[r²SCAN+rVV10] CrNbO7Y (space group #13): magnetization M = 0.00 μB/atom
[r2SCAN meta-GGA] Co3SiSn (space group #129) (remark: the magnetic order is undecided): magnetization M = 0.85 μB/atom
[r²SCAN+U] Cu3FeGaO9Rh3 (space group #156) (remark: the magnetic order is undecided): magnetization M = 0.00 μB/atom
[r²SCAN+rVV10] MgS6Sc2Ta (space group #6): magnetization M = 0.00 μB/atom
[r2SCAN meta-GGA] FO3SrV (space group #189): magnetization M = 0.00 μB/atom
[r2SCAN meta-GGA] Cr7N (space group #123): magnetization M = 0.65 μB/atom
[r2SCAN meta-GGA] CoIr3 (space group #139): magnetization M = 0.66 μB/atom
[HSE06 hybrid DFT] Na2Cd2ZrO5 (space group P-1): magnetization M = 0.00 μB/atom